formula	space group	case	functional	remark	result
Cl in place of one Ti atom in the top plane of the Si/Ti-terminated C54-TiSi2(131) surface	-	axes a < b < c, Cl relaxes off the site	RPBE on rescaled rev-vdW-DF2 geometries	the same calculation in rev-vdW-DF2 missed its lab check on pure metals; metastable, as the impurity lies lower away from the site; reference state: a host atom moved far off its site; reference state: metastable, as a structure with a displaced host atom lies lower	E<sub>segr</sub> from a like site at 4.6 Å depth to this site (negative if exothermic) -4.63 eV
tungsten (W)	Im-3m, cubic	Cr substituting for W at the unstable stacking fault for 1/2[11-1] slip on (112)	RPBE on r²SCAN geometries	not checked against measurements	segregation energy at the site closest to the fault plane (negative = bound) -0.249 eV
substitutional Ag on one Si site 2.7 Å below the Si-terminated IrSi(011) surface	-	axes b < a < c	r²SCAN+rVV10 on rescaled rev-vdW-DF2 geometries	the same calculation in rev-vdW-DF2 missed its lab check on pure metals; reference state: a whole plane shifted sideways, so it may depend on the slab's size	E<sub>segr</sub> from a like site at 4.5 Å depth to this site (negative if exothermic) -0.02 eV
silicon carbide (SiC)	P6<sub>3</sub>mc, hexagonal	selenium occupying the silicon site at a single Shockley fault with (4,2) stacking on the (0001) plane, 6H polytype, Zhdanov numbers counted towards the Si face, charge 0	PBEsol on r²SCAN geometries	not checked against measurements; a lower structure may be missing	segregation energy at the site closest to the fault plane (negative = bound) 0.167 eV; minimum segregation energy among sites near the fault, negative if attractive -0.011 eV